We ran PBE on B2 Ho1 Ru3 (P6/mmm) and found that its formation energy per atom is -0.47 eV per atom.
We ran r2SCAN+rVV10 on Cs2NaWBr6 (Fm-3m) and found that its formation energy per atom is -1.41 eV per atom.
When Co1 Cs1 Fe1 O4 (I-4) is calculated with r2SCAN+rVV10, the formation energy per atom is -1.29 eV per atom.
When PdH (Fm-3m) is calculated with r2SCAN, the formation energy per atom is -0.06 eV per atom.
We ran HSE06 on Co3 F12 Mn1 (P-1) and found that its formation energy per atom is -2.37 eV per atom.
When B1 Mn2 S4 (Fd-3m) is calculated with PBE, the formation energy per atom is -0.39 eV per atom.
When Cl5 K2 N1 W1 (I4mm) is calculated with r2SCAN+U+rVV10, the formation energy per atom is -1.34 eV per atom.
When Ac1 O6 Ra2 Ta1 (R-3) is calculated with r2SCANh, the formation energy per atom is -3.28 eV per atom.
We ran r2SCAN on monoclinic NaSbS2 (C2/c) and found that its formation energy per atom is -0.81 eV per atom.
We ran r2SCAN+U on Cr2 Mn1 O8 (Pnnm) and found that its formation energy per atom is -1.61 eV per atom.
We ran r2SCAN on Bi2 O5 Si1 (Aem2) and found that its formation energy per atom is -1.97 eV per atom.
When Ag2 Mg1 O2 (P41212) is calculated with r2SCAN, the formation energy per atom is -1.24 eV per atom.
When Tl2PbGeSe4 (I-42m) is calculated with r2SCAN, the formation energy per atom is -0.48 eV per atom.
When Be1 Cu3 Gd1 Pt1 (P-6m2) is calculated with r2SCAN, the formation energy per atom is -0.34 eV per atom.
When Al1 Ga2 Te3 (C2/m) is calculated with r2SCAN+rVV10, the formation energy per atom is -0.42 eV per atom.
We ran r2SCAN on Au1 Mg3 (P42/mnm) and found that its formation energy per atom is -0.35 eV per atom.